crystal & case & method & remark & oxygen K-edge XAS onset (0.25 Mb cross-section threshold) [eV] & O K-edge XAS intensity-weighted average energy (IWAE, 528–548 eV) [eV] & position of the 1st of 4 absorption peaks at the O K edge [eV] & energy of the 2nd of 4 peaks in the O K-edge XANES [eV] & O K-edge absorption peak energy (3rd of 4 peaks) [eV] & O K-edge NEXAFS peak position (4th of 4) [eV] \\
\hline
amorphous mixed oxide of indium, gallium and zinc in the atomic proportions 3:2:1 & O atom (neighbours Ga at 1.81 Å (which has 4 O), In at 2.07 Å (5 O), In at 2.13 Å (6 O); 3.73 Å from the defect) at an O vacancy (charge 0; the missing O was bonded to 2 In, 1 Ga and 1 Zn; nearest metals Ga at 1.5 Å, In at 2.1 Å, In at 2.6 Å, Zn at 2.9 Å and Zn at 3.0 Å), 1 eV broadening, energies calibrated against the measured ZnO peak & r2SCAN with half a core hole & such values missed their lab check; a learned potential made the glass & 531.53 & 539.14 & 534.8 & 536.6 & 538.2 & 541.4 \\